| Crystal | Symmetry | Theory | Result |
|---|---|---|---|
| PrAsTe (102) surface | Pnma | DFT-r2SCAN | surface energy γ 0.7 J m-2 |
| lithium dysprosium selenide LiDySe2 | R-3m | r2SCAN+rVV10 | volume 23 Å³ per atom |